reaction ZrF4* → ZrF3* + F* on Si-terminated ZrSi2(021) (axes c < a < b) / r2SCAN+rVV10//rev-vdW-DF2 (remark: this method puts whole depositions too far uphill) / reaction energy (each species adsorbed separately): -0.24 eV
amorphous Si40C44H60 (SiC:H, [H] = 42 at.%), reaction Si-Si + H2S → Si-SH + H-Si of one molecule with one Si-Si bond, at one 2.4 Å bond picked for a low transition state, with the attacked Si bonded to 3 C and 1 Si, and the leaving Si to 3 C and 1 Si at angles of 96°, 101° and 118° to the bond / r2SCAN+rVV10 (remark: this method missed its lab check on reaction energies; the glass is a bond-switching model; other bonds change too) / reaction energy (from the free gas and the empty glass, negative if favourable): 0.23 eV
NiCl2* dissociation to NiCl* and Cl* on the Ni/Si-terminated NiSi(111) surface at a preadsorbed H coverage of 2.6 nm⁻², 1.16 nm² cell / RPBE//rev-vdW-DF2 (remark: this method puts whole depositions too far uphill; the layer rearranges into a higher form than its reference, and a lower one may exist; it may split as it lands) / reaction energy (each species adsorbed separately): -0.30 eV
reaction Hf(cyclo[CCHCHCHCH])(NH)* → Hf(NH)* + cyclo[CCHCHCHCH]* on Hf/N-terminated HfN(100) / optB88-vdW//rev-vdW-DF2 (remark: this method puts whole depositions too far uphill) / reaction energy (each species adsorbed separately): 1.34 eV
the reaction CH3NHCH* → CH3NHC* + H* on Co/Si-terminated CoSi2(110) / r2SCAN+rVV10//rev-vdW-DF2 (remark: not checked against measurements) / reaction energy (each species adsorbed separately): 0.42 eV
reaction BBr* + H* → HBr* + B* on W(110) / rev-vdW-DF2 (remark: not checked against measurements) / reaction energy (each species adsorbed separately): 1.74 eV
formation of Al(CH3CH(CH2)CH3)* and Me-amd* from the adsorbed Al(CH3CH(CH2)CH3)(Me-amd) complex on aluminum/ruthenium-terminated RuAl(110), Me-amd: N,N'-dimethylacetamidinate / optB88-vdW//rev-vdW-DF2 (remark: this method puts whole depositions too far uphill) / reaction energy (each species adsorbed separately): 0.17 eV
otherwise H-passivated Si(110) surface, reaction BCl3(g) → BCl2* + Cl* (dissociative adsorption) at two top atoms that face each other across a trough (bare Si and bare Si), 1.25 nm² cell / rev-vdW-DF2//r2SCAN+rVV10 (remark: not checked against measurements) / reaction energy (from the separated reactants to the product): -2.31 eV
ring cleavage of surface-bound cyclo[CCHCHCHCCHCHCH] to give the open-chain species CHCHCCHCHCHCCH* on Rh(100) / rev-vdW-DF2 (remark: not checked against measurements) / reaction energy (each species adsorbed separately): -1.27 eV
the reaction CH3CHCH3* → CH3CHCH2* + H* on Si/Ti-terminated C54-TiSi2(131) (axes a < b < c) / RPBE//rev-vdW-DF2 (remark: not checked against measurements) / reaction energy (each species adsorbed separately): 0.25 eV
reaction Ni(iPr-dad)* → Ni(CH3CH(CH2)NCHCHNCH(CH3)CH3)* + H* on Al-terminated NiAl(100), iPr-dad: 1,4-diisopropyl-1,4-diazabutadiene / optB88-vdW//rev-vdW-DF2 (remark: this method puts whole depositions too far uphill) / reaction energy (each species adsorbed separately): -0.77 eV
dissociation of adsorbed IrH(PF3)4 to adsorbed IrH(PF3)3 and PF3 on the Ir(111) surface with CO preadsorbed at a coverage of 5.6 nm⁻², 1.61 nm² cell / optB88-vdW//rev-vdW-DF2 (remark: this method puts whole depositions too far uphill; an adsorbed state may be short-lived) / reaction energy (each species adsorbed separately): -2.58 eV
reaction Zr(cyclo[C(CH3)CHCCHCH])* → Zr* + cyclo[C(CH3)CHCCHCH]* on Al-terminated D023-ZrAl3(110) / RPBE//rev-vdW-DF2 (remark: this method puts whole depositions too far uphill) / reaction energy (each species adsorbed separately): 1.58 eV
reaction N2H4* → 2 NH2* on Ru(0001) precovered with 3.1 Me-amd per nm², 1.59 nm² cell, Me-amd: N,N'-dimethylacetamidinate / r2SCAN+rVV10//rev-vdW-DF2 (remark: not checked against measurements) / reaction energy (each species adsorbed separately): -2.17 eV
Si-rich a-SiN:H with 13 at.% H (Si52N56H16 model), reaction Si-H + HCl → Si-Cl + H2 of one molecule with one Si-H bond, at one 1.48 Å bond picked as typical, with the attacked Si bonded to 1 H and 3 N, and the leaving H to 1 Si / r2SCAN on r2SCAN+rVV10 geometries (remark: the same calculation in r2SCAN+rVV10 missed its lab check on reaction energies; the glass is a bond-switching model) / reaction energy (from the free gas and the empty glass, with the by-product removed to the gas, negative if favourable): -0.64 eV
NH3* + Br* → NH2* + HBr* on Si-terminated Mo5Si3(110) / rev-vdW-DF2 (remark: not checked against measurements) / reaction energy (each species adsorbed separately): 1.16 eV
(101)-oriented alpha-cristobalite SiO2 with a silanol number of 4.9 OH/nm2 (all single silanols), reaction Zn-O-H* + TiCl4 → Zn-O-TiCl3* + HCl (next cycle's ligand exchange; following O-H* + ZnMe2 → O-ZnMe* + CH4 and then O-ZnMe* + H2O → O-Zn(OH)* + CH4; the grafted Zn is bonded to one O and one OH of the surface), 1.63 nm² cell / rev-vdW-DF2//r2SCAN+rVV10 (remark: not checked against measurements) / reaction energy (from the separated reactants to the separated products, at the best site found): -0.49 eV
reaction cyclo[CH(Si)CHCHCHCH]* → (Cp)* + Si* on Si-terminated HfSi(210) (axes b < c < a) / r2SCAN+rVV10//rev-vdW-DF2 (remark: not checked against measurements) / reaction energy (each species adsorbed separately): -0.92 eV
clean β-Si3N4(0001) surface, etch step SF4(g) → 3 F (each on 1 Si) + SF (on 1 N), with the surface's Si-N parted, and Si-N and Si-N formed (SF4 breaking its S-F bond), 1.50 nm² cell / RPBE//r2SCAN+rVV10 (remark: not checked against measurements; the surface is metastable, as it has a lower form) / reaction energy (from the separated reactants to the product): -6.70 eV
otherwise H-terminated Ge(001)-(2×1), reaction F* + H* → HF(g) (recombinative desorption) at the two atoms of one dimer (Ge-F and Ge-H), 2.56 nm² cell / r2SCAN+rVV10 (remark: not checked against measurements) / reaction energy (to the separated products): 1.80 eV / reaction energy (to the adsorbed products, before desorption): 1.49 eV / desorption energy of the gaseous product: 0.31 eV
H2O* dissociation to OH* + H* on C6H6/Mo(321) with 1.2 C6H6 species/nm², 1.67 nm² cell / r2SCAN+rVV10//rev-vdW-DF2 (remark: not checked against measurements) / reaction energy (each species adsorbed separately): -1.87 eV
otherwise H-terminated Si(001)-(2×1), reaction I* + H* → HI(g) (recombinative desorption) at the two atoms of one dimer (Si-I and Ge-H), 2.36 nm² cell / ωB97M-V//r2SCAN+rVV10 (remark: not checked against measurements) / reaction energy (to the separated products): 2.91 eV / reaction energy (to the adsorbed products, before desorption): 2.38 eV / desorption energy of the gaseous product: 0.53 eV
H-terminated diamond(100)-(2×1) with one H per dimer atom, etch step (*C)2(*CH)CH + F2(g) → (*C)2CHF + *CHF (F2 breaking the C-C dimer bond), 1.01 nm² cell / ωB97M-V//r2SCAN+rVV10 (remark: not checked against measurements) / reaction energy (from the separated reactants to the product): -2.32 eV / reaction energy (from the separated reactants to the product, at the best site found): -2.86 eV
reaction TaCp2(NH)* → TaCp2N* + H* on N-terminated ε-TaN(10-11) / r2SCAN+rVV10//rev-vdW-DF2 (remark: this method puts whole depositions too far uphill; an adsorbate's ring lies on the surface, and has nearly left its metal) / reaction energy (each species adsorbed separately): -0.56 eV